DFT results

tetragonal HfO$_{2}$, (100) face, 5.4 Å thin film by r2SCAN => E$_{vac}$ − E$_{VBM}$ 5.1 eV